Computed values

transition-state theory on ωB97M-V//r2SCAN+rVV10 run on a-HfO2 with an OH site density of 6.7 sites/nm², reaction O-H* + Hf(NMe2)4 → O-Hf(NMe2)3* + HNMe2 (Hf(NMe2)4 = tetrakis(dimethylamido)hafnium) at a full inhibitor layer of hexamethyldisilazane (bound by SiMe3(NHSiMe3) + H* → SiC3H9* + SiC3H11N; 2.5 per nm²), less one molecule per cell,, 1.19 nm² periodic slab, gas held at 10 Pa (remark: not checked against measurements; from a constrained structure, not a true saddle; one patch of a glass that a learned potential made; the separated products may be too high; the top may be a constrained point on the way into the layer; with estimated vibrations) finished: log₁₀ of the net reaction rate per surface site (s⁻¹) at 150 °C, side reactions ignored = 4.1, log₁₀ of the net reaction rate per surface site (s⁻¹) at 250 °C, side reactions ignored = 4.1, log₁₀ of the net reaction rate per surface site (s⁻¹) at 350 °C, side reactions ignored = 3.8
transition-state theory on r2SCAN+rVV10 run on bare Ru(0001), reaction HfCp(NMe2)3 → C11H22HfN3* + H* (by C-H scission; HfCp(NMe2)3 = (cyclopentadienyl)tris(dimethylamido)hafnium) at a full inhibitor layer of butylphosphonic acid (bound by BuPO3H2 → PC4H10O3* + ½ H2; 5.7 per nm²), 1.57 nm² cell, gas at 10 Pa (remark: not checked against measurements; a surface atom is drawn up, over an unknown barrier; from a constrained structure, not a true saddle; the final products' energy is unknown; the reference layer relaxed to a lower form; with estimated vibrations) finished: log₁₀ of the net reaction rate per surface site (s⁻¹) at 150 °C, side reactions ignored = -100.1, log₁₀ of the net reaction rate per surface site (s⁻¹) at 250 °C, side reactions ignored = -82.3, log₁₀ of the net reaction rate per surface site (s⁻¹) at 350 °C, side reactions ignored = -70.2
transition-state theory on rev-vdW-DF2//r2SCAN+rVV10 run on a-Si3N4 with 4.3 NH2/nm² and 4.3 NH/nm², reaction [C5H7O2]* + TiCl4 → Cl* + [C5H7O2]TiCl3 at a full inhibitor layer of acetylacetone (enol) (bound by Hacac + NH2* → C5H7O2* + NH3; 3.4 per nm²), 1.16 nm² periodic slab, gas held at 10 Pa (remark: not checked against measurements; a higher saddle may lie on the way; its edge-sharing tetrahedra may be unusually reactive; one patch of a glass that a learned potential made; the slab has a lower form; with estimated vibrations) finished: log₁₀ of the net reaction rate per surface site (s⁻¹) at 150 °C, side reactions ignored = -31.4, log₁₀ of the net reaction rate per surface site (s⁻¹) at 250 °C, side reactions ignored = -25.4, log₁₀ of the net reaction rate per surface site (s⁻¹) at 350 °C, side reactions ignored = -21.3
transition-state theory on r2SCAN+rVV10 run on amorphous SiO2 with 4.1 OH per nm², reaction O-[C4H12NSi]* + HfCp2Me2 → O-Hf(C5H5)2Me* + [C4H12NSi]Me (HfCp2Me2 = bis(cyclopentadienyl)dimethylhafnium) at a full inhibitor layer of bis(dimethylamino)dimethylsilane (bound by SiMe2(NMe2)2 + H* → SiC4H12N* + C2H7N; 2.1 per nm²), less one molecule per cell,, 1.45 nm² cell, gas at 10 Pa (remark: not checked against measurements; a higher saddle may lie on the way; from a constrained structure, not a true saddle; one patch of a glass that a learned potential made; the reference layer relaxed to a lower form; the slab has a lower form; with estimated vibrations) finished: log₁₀ of the net reaction rate per surface site (s⁻¹) at 150 °C, side reactions ignored = -28.4, log₁₀ of the net reaction rate per surface site (s⁻¹) at 250 °C, side reactions ignored = -23.3, log₁₀ of the net reaction rate per surface site (s⁻¹) at 350 °C, side reactions ignored = -19.8
transition-state theory on optB88-vdW//r2SCAN+rVV10 run on bare Co(0001) surface, reaction CoCp2 → Co(C5H5)* + C5H5* (CoCp2 = bis(cyclopentadienyl)cobalt), 0.84 nm² periodic slab, gas held at 10 Pa (remark: r2SCAN+rVV10 missed its lab check on sticking probabilities; crowded by its periodic images; from a constrained structure, not a true saddle; the adsorbed molecule has a nearly broken bond; with estimated vibrations) finished: log₁₀ of the net reaction rate per surface site (s⁻¹) at 150 °C, side reactions ignored = 4.2, log₁₀ of the net reaction rate per surface site (s⁻¹) at 250 °C, side reactions ignored = 4.2, log₁₀ of the net reaction rate per surface site (s⁻¹) at 350 °C, side reactions ignored = 4.1, log₁₀ of the net reaction rate per surface site (s⁻¹) at 450 °C, side reactions ignored = 3.9
transition-state theory on optB88-vdW//r2SCAN+rVV10 run on bare Mo(110) surface, reaction [C4H9S]* + MoOF4 → F* + [C4H9S]MoOF3* at a full inhibitor layer of butanethiol (bound by BuSH → C4H9S* + ½ H2; 5.9 per nm²), less one molecule per cell,, 1.54 nm² periodic slab, gas held at 10 Pa (remark: not checked against measurements; a structure isn't fully relaxed; from a constrained structure, not a true saddle; its electronic state is in doubt; the adsorbed precursor is ionized, so this holds only at about one per cell; the top may be a constrained point on the way into the layer; with estimated vibrations) finished: log₁₀ of the net reaction rate per surface site (s⁻¹) at 250 °C, side reactions ignored = 4.2, log₁₀ of the net reaction rate per surface site (s⁻¹) at 400 °C, side reactions ignored = 4.2, log₁₀ of the net reaction rate per surface site (s⁻¹) at 550 °C, side reactions ignored = 4.0
transition-state theory on r2SCAN+rVV10 run on bare TiN(100), reaction [C6H6N]* + Zr(NMe2)4 → NMe2* + [C6H6N]Zr(NMe2)3* (Zr(NMe2)4 = tetrakis(dimethylamido)zirconium) at a full inhibitor layer of aniline (bound by aniline → C6H6N* + ½ H2; 4.5 per nm²), less one molecule per cell,, 1.78 nm² cell, gas at 10 Pa (remark: not checked against measurements; a product has no bond to the surface, and might desorb; an unconfirmed saddle; other bonds change too; the product can fall back, so it assumes a further step that takes 1 s; with estimated vibrations) finished: log₁₀ of the net reaction rate per surface site (s⁻¹) at 150 °C, side reactions ignored = -19.4, log₁₀ of the net reaction rate per surface site (s⁻¹) at 250 °C, side reactions ignored = -19.7, log₁₀ of the net reaction rate per surface site (s⁻¹) at 350 °C, side reactions ignored = -19.8
transition-state theory on r2SCAN+rVV10 run on a-Al2O3 with an OH site density of 7.2 sites/nm², reaction O-[C3H9Si]* + WCl5 → O-WCl4* + [C3H9Si]Cl at a full inhibitor layer of (dimethylamino)trimethylsilane (bound by SiMe3(NMe2) + H* → SiC3H9* + C2H7N; 2.7 per nm²), less one molecule per cell,, 1.11 nm² periodic slab, gas held at 10 Pa (remark: not checked against measurements; one patch of a glass that a learned potential made; the slab has a lower form; with estimated vibrations) finished: log₁₀ of the net reaction rate per surface site (s⁻¹) at 250 °C, side reactions ignored = -3.3, log₁₀ of the net reaction rate per surface site (s⁻¹) at 400 °C, side reactions ignored = -2.7, log₁₀ of the net reaction rate per surface site (s⁻¹) at 550 °C, side reactions ignored = -2.4
transition-state theory on rev-vdW-DF2//r2SCAN+rVV10 run on bare W(110) surface, reaction C7H5O* + H2O → benzaldehyde + OH* at a full inhibitor layer of benzaldehyde (bound by benzaldehyde → C7H5O* + ½ H2; 2.0 per nm²), 1.48 nm² periodic slab, gas held at 10 Pa (remark: r2SCAN+rVV10 missed its lab check on layers' densities and losses; includes a rearrangement of the surface; the loss may only thin the layer) finished: log₁₀ of the net reaction rate per surface site (s⁻¹) at 150 °C, side reactions ignored = -31.3, log₁₀ of the net reaction rate per surface site (s⁻¹) at 250 °C, side reactions ignored = -22.0, log₁₀ of the net reaction rate per surface site (s⁻¹) at 350 °C, side reactions ignored = -17.0, log₁₀ of the net reaction rate per surface site (s⁻¹) at 450 °C, side reactions ignored = -13.5
transition-state theory on HSE06-D3(BJ)//r2SCAN+rVV10 run on model native oxide of Cu: Cu2O(100), bridging OH coverage 5.6 per nm², reaction HfCl4 → HfCl3* + Cl* at a full inhibitor layer of butanethiol (bound by BuSH + OH* → C4H9S* + H2O; 5.6 per nm²), 1.43 nm² periodic slab, gas held at 10 Pa (remark: not checked against measurements; from a constrained structure, not a true saddle; the final products' energy is unknown; with estimated vibrations) finished: log₁₀ of the net reaction rate per surface site (s⁻¹) at 150 °C, side reactions ignored = -39.2, log₁₀ of the net reaction rate per surface site (s⁻¹) at 250 °C, side reactions ignored = -31.7, log₁₀ of the net reaction rate per surface site (s⁻¹) at 350 °C, side reactions ignored = -26.6
transition-state theory on r2SCAN+rVV10 run on bare Pt(111) surface, reaction MoO2Cl2 → MoO2Cl* + Cl* at a full inhibitor layer of (dimethylamino)trimethylsilane (bound by SiMe3(NMe2) → SiC5H14N* + ½ H2; 1.8 per nm²), less one molecule per cell,, 1.67 nm² periodic slab, gas held at 10 Pa (remark: not checked against measurements; an unconfirmed saddle; the product can fall back, so it assumes a further step that takes 1 s; with estimated vibrations) finished: log₁₀ of the net reaction rate per surface site (s⁻¹) at 250 °C, side reactions ignored = 4.2, log₁₀ of the net reaction rate per surface site (s⁻¹) at 400 °C, side reactions ignored = 3.0, log₁₀ of the net reaction rate per surface site (s⁻¹) at 550 °C, side reactions ignored = 0.1
transition-state theory on rev-vdW-DF2//r2SCAN+rVV10 run on amorphous WO3 with 4.1 OH per nm² (a model of tungsten's native oxide), reaction O-H* + butanal → O-(butanal·H)*, 1.46 nm² cell, gas at 10 Pa (remark: this method missed its lab check on sticking probabilities; one patch of a glass that a learned potential made; the product can fall back, so it assumes a further step that takes 1 s) finished: log₁₀ of the net reaction rate per surface site (s⁻¹) at 150 °C, side reactions ignored = -8.3, log₁₀ of the net reaction rate per surface site (s⁻¹) at 250 °C, side reactions ignored = -9.5, log₁₀ of the net reaction rate per surface site (s⁻¹) at 350 °C, side reactions ignored = -10.4, log₁₀ of the net reaction rate per surface site (s⁻¹) at 450 °C, side reactions ignored = -11.0
transition-state theory on r2SCAN+rVV10 run on a-Ta2O5 with an OH site density of 4.7 sites/nm², reaction [C2H3O2]H* + HfCl4 → [C2H3O2]HfCl3* + HCl at a full inhibitor layer of acetic acid (bound by AcOH + OH* → C2H3O2* + H2O; 3.9 per nm²), 1.27 nm² periodic slab, gas held at 10 Pa (remark: not checked against measurements; an unconfirmed saddle; one patch of a glass that a learned potential made; the slab has a lower form; with estimated vibrations) finished: log₁₀ of the net reaction rate per surface site (s⁻¹) at 150 °C, side reactions ignored = -2.9, log₁₀ of the net reaction rate per surface site (s⁻¹) at 250 °C, side reactions ignored = 0.1, log₁₀ of the net reaction rate per surface site (s⁻¹) at 350 °C, side reactions ignored = 2.2
transition-state theory on rev-vdW-DF2//r2SCAN+rVV10 run on disordered RuO2 layer on Ru(0001), with 3.8 OH per nm² (a model of ruthenium's native oxide), reaction Hf(NMe2)4 → C8H23HfN4* + H* (by C-H scission; Hf(NMe2)4 = tetrakis(dimethylamido)hafnium) at a full inhibitor layer of aniline (bound by aniline + OH* → C6H6N* + H2O; 3.8 per nm²), less one molecule per cell,, 1.57 nm² cell, gas at 10 Pa (remark: not checked against measurements; its electronic state is in doubt; one patch of a glass that a learned potential made; the product can fall back, so it assumes a further step that takes 1 s; with estimated vibrations) finished: log₁₀ of the net reaction rate per surface site (s⁻¹) at 150 °C, side reactions ignored = -5.8, log₁₀ of the net reaction rate per surface site (s⁻¹) at 250 °C, side reactions ignored = -8.2, log₁₀ of the net reaction rate per surface site (s⁻¹) at 350 °C, side reactions ignored = -9.8